First-principles data

Within CCSD(T)//ωB97X-D3(BJ), the gas-phase dissociative ionization e⁻ + SiMe2 → SiMe⁺ + CH3 + 2 e⁻ (remark: not checked against measurements) is found to have a thermochemical threshold at 0 K of 10.15 eV.
the ReO⁺ + Cl + 2e⁻ channel in electron ionization of gaseous ReOCl was studied in B2GP-PLYP-D3(BJ)//ωB97X-D3(BJ) (remark: not checked against measurements; a ground state's spin is unsure), where its thermochemical threshold at 0 K equals 13.58 eV.
the NH⁺ + O + 2e⁻ channel in electron ionization of gaseous HNO was studied in CCSD(T)//ωB97X-D3(BJ) (remark: not checked against measurements; a ground state's spin is unsure; spin-contaminated), where its thermochemical threshold at 0 K equals 18.51 eV.
Within r2SCAN-D4//ωB97X-D3(BJ), the gas-phase ion-pair formation e⁻ + OH → O⁻ + H⁺ + e⁻ (remark: not checked against measurements) is found to have a thermochemical threshold at 0 K of 16.55 eV.